Computed values

[PBE+D3(BJ)] Sb2S3 (R-3m), Se-on-S substitution (3-fold site), sublattice concentration 1/21: calculated gap between filled and empty levels = 0.186 eV
[DFT-LDA] WMo3S4Te4 (Pm), neutral Mo vacancy (site 2 of 3), 24-atom cell: calculated gap between filled and empty levels = 0.000 eV
[GGA-PBEsol] H4CoO2Cl2 (C2/m): calculated gap between filled and empty levels = 0.194 eV
[SCAN] ordered InAs0.25Sb0.75 (Amm2), Cd-on-In substitution (next to 2 As and 2 Sb), doped with 12.5% cadmium: calculated gap between filled and empty levels = 0.000 eV
[r2SCAN0] W2SSe3 (P3m1), neutral Se-on-W antisite (next to 3 S and 3 Se), 24-atom cell: calculated gap between filled and empty levels = 1.191 eV
[GGA-PBE] Pb5Sn3Se8 (P2/m), neutral antisite Se on the Pb sublattice (site 3 of 3), supercell of 32 atoms: calculated gap between filled and empty levels = 0.000 eV
[PBE0] Y2TaNbO7N (P1), far pair: calculated gap between filled and empty levels = 2.602 eV, net spin moment of the cell = 2 μB, largest spin moment on one atom = 0.588 μB
[GGA-PBEsol] Ba2SrCdGe4Si (Cm), neutral Ge-site vacancy (next to 1 Cd and 2 Ge), supercell of 27 atoms: calculated gap between filled and empty levels = 0.000 eV
[vdW-DF-cx] Mg2CdSnO4 (Pm), Ga-on-Mg substitution (site 1 of 2), sublattice concentration 1/8: calculated gap between filled and empty levels = 0.000 eV
[GGA-PBEsol] Ge2Si5 (P1), neutral Si-site vacancy (site 8 of 10), supercell of 28 atoms: calculated gap between filled and empty levels = 0.000 eV
[GGA-PBE] rock-salt SnSe (Fm-3m), neutral O interstitial, 32-atom cell: calculated gap between filled and empty levels = 0.000 eV
[AM05] Ga2AlPAs2 (P3m1), Sn-on-As substitution (next to 4 Ga), sublattice concentration 1/8 (remark: doubtful: the moment doesn't fit the electron count, so bands are partly filled on this k-mesh): calculated gap between filled and empty levels = 0.000 eV